Q: What does DFT-LDA give for a hafnium substitutional on magnesium in ringwoodite (Mg2SiO4) (site fraction 1/8) (remark: doubtful: it includes the strain energy of another functional's geometry)?
A: The energy of substitution is 3.15 eV.